Calculations on MoO2Cl2 adsorbed on a full inhibitor layer of bis(dimethylamino)dimethylsilane (bound by SiMe2(NMe2)2 + 2 H* → SiC4H13N* + C2H7N; 2.0 per nm²) on amorphous WO3 with 4.1 × 10¹⁴ OH/cm² (model of W native oxide) (1.46 nm² of surface per supercell) with transition-state theory on ωB97M-V//r2SCAN+rVV10 (remark: not checked against measurements; one patch of a glass that a learned potential made; other bonds change too; with estimated vibrations) yield a kB T² d ln k_des/dT for molecular desorption at 400 °C of 0.88 eV, a log10 of the rate coefficient for molecular desorption in s⁻¹ at 250 °C of 9.2, a log10 of the rate coefficient for molecular desorption in s⁻¹ at 400 °C of 11.1 and a log10 of the rate coefficient for molecular desorption in s⁻¹ at 550 °C of 12.3. Calculations on bis(cyclopentadienyl)cobalt adsorbed on methylated a-SiO2 (SiOCH model) with 2.8 Si-CH3 and 1.4 OH per nm² (1.45 nm² of surface per supercell) with transition-state theory on optB88-vdW//r2SCAN+rVV10 (remark: not checked against measurements; one patch of a glass that a learned potential made; the slab may have a lower form) yield a kB T² d ln k_des/dT for molecular desorption at 250 °C of 0.70 eV, a log10 of the rate coefficient for molecular desorption in s⁻¹ at 150 °C of 8.7, a log10 of the rate coefficient for molecular desorption in s⁻¹ at 250 °C of 10.3, a log10 of the rate coefficient for molecular desorption in s⁻¹ at 350 °C of 11.4 and a log10 of the rate coefficient for molecular desorption in s⁻¹ at 450 °C of 12.1.